DFT results

With PET-OMat-S (machine-learned potential), we obtain for Sr2Se3 [I4_1md, no. 109] (pressurized to 4 GPa) a mean atomic volume of 26.2 Å3/atom.
Calculations on AlAgTeSe [I2_12_12_1, no. 24] with r2SCAN yield a mean atomic volume of 27.6 Å3/atom.